First-principles data

We ran MS-B86bl on a neutral magnesium antisite on the lanthanum site in intermetallic Ca2Mg3La in P4/mmm (72-atom supercell) and found that its average DOS within approximately ±0.4 eV of the Fermi level is 0.885 states/eV per atom.

When D022 titanium trialuminide is calculated with r²SCAN+rVV10, the average DOS within approximately ±0.4 eV of the Fermi level is 0.418 states/eV per atom.

We ran r2SCAN meta-GGA on a neutral missing selenium atom (site 3 of 8) in SnGeSe2 in Cm (48-atom supercell) (remark: doubtful: the cells may differ in a second way, such as a distortion that only some of them made, so their differences needn't come from the stated change) and found that its mean outward displacement of first-shell atoms from the defect site is -0.142 Å and its maximum displacement of a host atom from its unrelaxed position is 0.548 Å.

We ran r²SCAN+D3(BJ) on a neutral silver antisite on the zinc site in intermetallic LaAg2Zn in R-3m (relative to the pure elements, supercell of 32 atoms) and found that its ΔE_f is 0.1 eV.

When a (101) slab of barium indium telluride BaIn2Te4 in P4/nbm (thickness t = 13.6 Å) is calculated with r²SCAN+D4, the surface energy is 0.5 J/m².

When a sheet of Ga2Te5 in Cmc21 (1 layer) is calculated with DFT-LDA, the electron effective mass is 0.22 m0.

We ran N12 on Hf substituting for Sc in ScNiZn4 in Pmma (1 in 4) and found that its average DOS within approximately ±0.4 eV of the Fermi level is 0.494 states/eV per atom.

When Al2Ga3As4Sb(010) in Cm (thickness t = 6.1 Å) is calculated with HSE12s, the ionization potential (IP) is 5.5 eV.